Calculated properties

Ga-ended Ti2GaC(0001) (211 MAX structure)–TiAl(101) interface
functional: r2SCAN+rVV10
work of interfacial separation per unit area: 3.29 J/m^2
work of adhesion (lesser of the work of separation and twice the metal surface energy): 3.29 J/m^2
contact angle: 52.8 degrees
interfacial spacing d: 2.26 Å

Im-3m Nb(100) on I-42m Ag2ZnSnS4(001)
functional: r2SCAN+rVV10 with HSE06 band edges
remark: this method failed a lab check: a barrier's change between two metals on one substrate
electron barrier height: 0.540 eV
hole barrier height: 0.785 eV

Tl(0001) on HfN(001) (rock salt structure)
functional: r2SCAN+rVV10
work of interfacial separation per unit area: 1.35 J/m^2
work of adhesion (lesser of the work of separation and twice the metal surface energy): 0.938 J/m^2
contact angle: 0 degrees
interfacial spacing d: 2.91 Å

Ibam Na3AgO2(112) on F-43m GaAs(110)
functional: r2SCAN+rVV10 with HSE06 band edges
hole barrier from the film into the substrate: -0.335 eV
electron barrier from the substrate into the film: 0.654 eV

Fm-3m NaH(100) on Fd-3m Si(100)
functional: r2SCAN+rVV10 with HSE06 band edges
hole barrier from the film into the substrate: -1.39 eV
electron barrier from the substrate into the film: 2.39 eV

vertical BiOCl/BiClTe heterostructure of monolayers
functional: r2SCAN+rVV10 with HSE06 band edges
remark: this method failed a lab check: barrier for holes
hole barrier from the bottom layer into the top layer: 2.22 eV

1L-arsenene/AuIn2(111) interface
functional: r2SCAN+rVV10
unrelaxed interfacial cleavage energy: 0.499 J/m^2
height of the monolayer above the substrate surface: 2.67 Å
contact work function: 4.23 eV
ΔE_vac on adding the sheet: 0.0731 eV

trigonal MgI2(01-11)/cubic Si(100) heterostructure, coincidence cell 3
functional: r2SCAN+rVV10 with HSE06 band edges
hole barrier from the film into the substrate: -1.48 eV
electron barrier from the substrate into the film: 1.55 eV

F-43m CdS(110) on Fd-3m Lu2Ti2O7(110)
functional: r2SCAN+rVV10
interface separation energy: 0.521 J/m^2
minimum distance across the interface d_min: 2.17 Å
interfacial dipole energy: 0.788 eV

Pm-3m ScPd3(100) on Fm-3m PbSe(100)
functional: r2SCAN+rVV10 with HSE06 band edges
remark: this method failed a lab check: a barrier's change between two metals on one substrate
hole barrier height: 0.426 eV

V2O5(001) (shcherbinaite structure)–Ni(001) interface
functional: r2SCAN+rVV10
remark: this method failed a lab check: a work of adhesion's change between two substrates
work of interfacial separation per unit area: 1.42 J/m^2
work of adhesion (lesser of the work of separation and twice the metal surface energy): 1.42 J/m^2
contact angle: 121 degrees

cubic Rb2O(111)/rhombohedral MgPSe3(0001) heterostructure
functional: r2SCAN+rVV10 with HSE06 band edges
hole barrier from the film into the substrate: 1.06 eV
electron barrier from the substrate into the film: 0.808 eV

1L-HfS2/Tl(0001) interface
functional: r2SCAN+rVV10 with HSE06 band edges
remark: this method failed a lab check: a barrier's change between two contacts, against spectra
electron barrier height: 0.239 eV
hole barrier height: 1.81 eV

bcc Li(110) deposited on Td-TaIrTe4(001)
functional: r2SCAN+rVV10
interface separation energy: 1.08 J/m^2
minimum distance across the interface d_min: 2.55 Å
work function difference (film minus the substrate): -1.26 eV

Ni2Si/InAlP2(001) Schottky contact
functional: DFT (r2SCAN)
interfacial energy γ: 1.33 J/m^2

orthorhombic Ca2Ge(011)/orthorhombic Ca2Si(011) heterostructure, coincidence cell 3
functional: r2SCAN+rVV10 with HSE06 band edges
hole barrier from the film into the substrate: 0.0586 eV
electron barrier from the substrate into the film: 0.0768 eV

fcc Ag(111) deposited on α-BiTaO4(010)
functional: r2SCAN+rVV10
remark: this method failed a lab check: work of separation
interface separation energy: 0.452 J/m^2

Sc5ZrN4 (C2/m)
functional: DFT (r2SCAN)
cell volume per atom: 14.1 A^3/atom

Cmc21 Si2N2O(110) on Pmc21 AlGaN2(010) [wurtzite (10-10)]
functional: r2SCAN+rVV10
interface separation energy: 1.74 J/m^2
minimum distance across the interface d_min: 1.77 Å
interfacial dipole energy: 0.596 eV

hexagonal Mg(0001) deposited on hexagonal CaIn2P2(10-10), coincidence cell 2
functional: r2SCAN+rVV10
minimum distance across the interface d_min: 2.84 Å
interfacial dipole energy: 0.235 eV

fcc Pb(100) deposited on cubic TiIr3(100)
functional: r2SCAN+rVV10
interface separation energy: 2.93 J/m^2
minimum distance across the interface d_min: 2.76 Å
work function difference (film minus the substrate): -1.36 eV

rhombohedral RbTbSe2(10-14) contacted by fcc Al(100), coincidence cell 2
functional: r2SCAN+rVV10 with HSE06 band edges
remark: this method failed a lab check: a barrier's change between two metals on one substrate; 4f levels left out
electron barrier height: 0.838 eV
hole barrier height: 1.70 eV

In0.8125Ga0.1875As0.3125P0.6875/In0.6875Ga0.3125As0.5P0.5 on InP(001)
functional: HSE06 with spin–orbit coupling
electron barrier from the first layer into the second layer: -0.0497 eV
hole barrier from the first layer into the second layer: -0.102 eV
calculated bandgap of the first layer: 1.10 eV
calculated bandgap of the second layer: 0.945 eV

Im-3m Li(100) on Pmmn Ag3Sn(001)
functional: r2SCAN+rVV10
interface separation energy: 1.60 J/m^2
minimum distance across the interface d_min: 2.64 Å
work function difference (film minus the substrate): -1.38 eV